At the GGA-PBEsol level, In5AlGa2PAs7 (Pm) (-3% biaxial strain in the (100) plane) shows an energy relative to the unstrained cell of 17.80 meV/atom and a mean in-plane stress, positive in tension of -3.715 GPa.

At the r²SCAN level, rhombohedral Sn₇S₅SeTe (R3m) (lattice fixed to that of Pb₇S₅SeTe) shows a mean distance to the nearest neighbour of 2.856 Å and a mean distance from the Sn site to its 6 nearest neighbours of 3.056 Å.

At the TM level, rutile MoO₂ (P4₂/mnm) ((110)-plane biaxial strain: -1.5%) shows a density of states within about 0.2 eV of the Fermi level of 0.264 states/eV per atom, a spin polarisation near the Fermi level of 75.31 % and a largest spin moment on one atom of 1.821 μB.

At the r²SCAN level, KNi2Te2 (I4/mmm) shows a formation energy of -0.4 eV/atom.

According to LAK, monoclinic CoPd₂IrGe₈ (C2) has a density of states within about 0.4 eV of the Fermi level of 0.278 states/eV per atom.

At the GGA-PBEsol level, orthorhombic TiZrNiSi₃ (Amm2) shows a volume of 15 Å³/atom.

According to r2SCAN+D3(BJ), C6H16O14 (P-1) (at 1 GPa) has a mean electron effective mass of 0.67 m_e.

According to MACE-MPA-0 (machine-learned potential), tetragonal LaAsO₄ (I4₁/amd) has a bulk modulus of 110 GPa.

At the SevenNet-0 (machine-learned potential) level, trigonal Sc₂Ti₃N₄ (P3̄m1) shows a bulk modulus of 148 GPa.

At the HISS level, hexagonal Zr₂InN (P6₃/mmc) ((0001)-plane biaxial strain: +1.6%) shows a calculated band gap of 0.0 eV.

According to LDA, LaScO3 (P3m1) has a hole mass (harmonic mean over directions) of 2.049 m_e.

At the r²SCAN level, rhombohedral BaLa₂FeO₆ (R3̄) (lattice fixed to that of BaSc₂FeO₆) (remark: doubtful) shows a density of states within about 0.2 eV of the Fermi level of 0.334 states/eV per atom and a spin polarisation near the Fermi level of 80.95 %.

According to PET-OMAD-S (machine-learned potential), monoclinic Zn₄SiGe₃O₁₂ (Cm) ((010)-plane biaxial strain: +3%) has an energy relative to the unstrained cell of 5.326 meV/atom and a mean in-plane stress, positive in tension of 1.887 GPa.

According to Stillinger-Weber (force field), rhombohedral Zn₃Hg₄STe₆ (R3m) has a volume of 30 Å³/atom.

According to PET-OMAD-S (machine-learned potential), rhombohedral ScInSe₂ (R3m) has a volume of 24 Å³/atom.

At the HSE level, UCuC2 (P4/nmm) (remark: doubtful) shows a volume of 12 Å³/atom.

At the GGA-PBEsol level, Ru4Zn3Sn (I4/mmm) shows a formation energy of 0.1 eV/atom.

According to HSE, CdSn2S3 (I4/mmm) has a density of states within about 0.2 eV of the Fermi level of 0.024 states/eV per atom.

At the GGA-PBEsol level, LuC2 (C2/c) shows an elastic Debye temperature of 348.4 K.

According to HSE, triclinic ordered Zr₀.₅Ti₁.₅B (P1) (P1 chemical order, 41% hetero-pairs) (remark: doubtful: it includes the strain energy of another functional's geometry) has a formation energy of -0.5 eV/atom.

At the PET-OMat-S (machine-learned potential) level, TiV3C2N2 (P-6m2) shows a lowest optical phonon at the zone centre (negative if imaginary) of 139.2 cm⁻¹.

At the r2SCAN+D3(BJ) level, monoclinic AlSI (P2₁/m) shows a bulk modulus of 15 GPa.

At the GGA-PBEsol level, trigonal Ta₅NbC₃ (P31m) shows a bulk modulus of 267 GPa.

At the HSE level, trigonal KGeBiI₆ (P312) shows a volume of 46 Å³/atom.